Simulation summary

With r2SCAN, we obtain for SrTi2O5 (C2) a bulk over shear modulus of 2.10, a longitudinal sound speed of 7.07 km/s, a transverse sound speed of 3.82 km/s, a mean sound speed of 4.26 km/s, a Debye temperature of 550 K and a minimum lattice thermal conductivity of 1.5 W/(m K).
With r2SCAN+rVV10, we obtain for BaAgAuSiTe₄ (C2) an electron effective mass of 0.45 m_e.